First-principles data

MACE-MPA-0 (machine-learned potential) predicts that L12 Fe3Ge has a polycrystalline shear modulus in the Voigt-Reuss-Hill approximation of 62.75 GPa, an E_VRH of 167.7 GPa, a c11 of 205.8 GPa, a c12 of 152.8 GPa, a c44 of 110.3 GPa and a polycrystalline Poisson's ratio ν (Hill average) of 0.336.

rigid-ion Morse (force field) predicts that Zn2SnGeO6 in R3 (+1% biaxial strain in the (0001) plane) has a volume per atom of 10.3 Å³/atom.

GGA-PBE predicts that intermetallic W3Nb2 in C2/m, no. 12 (cell parameters taken from W3Mo2) has a calculated band gap of 0.00 eV.

GGA-PBEsol predicts that Hf3Si3N8 in R3, no. 146 has a harmonic mean of the directional hole effective masses of 1.593 m_0.

r²SCAN predicts that MnZnS2 in Cm (+1% biaxial strain in the (010) plane) has a net magnetization of 0.00 Bohr magnetons per atom.

r²SCAN gives ordered Sn0.25Ge0.125Si0.625 in Cmm2, no. 35 a cell length a of 8.088 Å, a b-axis length of 8.110 Å, a unit-cell parameter c of 5.782 Å, a density of 3.944 g cm⁻³ and a mean nearest-neighbour (NN) spacing of 2.445 Å.

GGA-PBEsol gives Al3SbAs2 in P3m1, no. 156 (remark: without LO-TO splitting) a top zone-centre optical mode of 368 1/cm.

GGA-PBE predicts that intermetallic KCo2In9 in P6/mmm, no. 191 (0.5 GPa) has a lowest zone-centre optic mode frequency (negative when imaginary) of 28.61 1/cm.

PET-MAD-S 1.6 (machine-learned potential) predicts that SiC in Cm has a formation energy from the elements of 0.33 eV/atom. In the lab, SiC (cubic, beta, F-43m) shows a formation enthalpy of -65.3 kJ/mol (298.15 K).

WC gives YAl3N4 in Pm-3m (on the lattice of ScAl3N4) a harmonic mean of the directional hole effective masses of 0.411 m_0.

LDA gives Cd3ZnS4 in P-43m (at 4.5 GPa) a static relative permittivity of 8.9.

GGA-PBE predicts that hafnium niobium titanium carbide (HfNb2TiC4) in C2/m, no. 12 (under biaxial strain of +2.4% in the (001) plane, other dimensions fixed) has an electronic density of states near the Fermi level (within about 0.2 eV) of 0.337 states/eV per atom, a total energy per atom referenced to zero strain of 26.04 meV/atom and a ⟨σ∥⟩ (tension positive) of 14.31 GPa.